bare Cu2O(111), surface Cu atom (bonded to 2 O; 0.7 Å below the adsorbate-free surface's top heavy atom) beside reacted SiHMe3 (split into C3H9Si (on O) and OH (with O from the slab, with no bond to the surface)), coverage 0.81 per nm² by HSE06 ΔSCF on r2SCAN+rVV10 geometries (remark: its lab check passed, but had no case like this; another termination may be more stable; the surface is metastable, as it has a lower form; includes a rearrangement of the slab; its calibration, in a metal, may not carry over; other products may be lower; less sure for a transition metal in a compound) → core-level Cu 2p3/2 binding energy (from the vacuum level of the adsorbate-free surface, calibrated to one measured line) 937.83 eV
bare Cu(100), surface Cu atom (bonded to 8 Cu, and to C and W of the adsorbate; 0.1 Å above the adsorbate-free surface's top heavy atom; one of 4 alike) beside reacted W(CO)6 (split into C5O5W (on Cu) and CO (on Cu)), coverage 0.99 per nm² by r2SCAN ΔSCF on r2SCAN+rVV10 geometries (remark: its lab check passed, but had no case like this; other products may be lower) → core-level Cu 2p3/2 binding energy (from the Fermi level, calibrated to one measured line) 932.79 eV, core-level Cu 2p3/2 binding-energy shift (relative to the substrate's own line) -0.01 eV, initial-state part of the Cu 2p3/2 shift (relative to the substrate's own line) -0.12 eV, final-state (screening) part of the Cu 2p3/2 shift (relative to the substrate's own line) 0.11 eV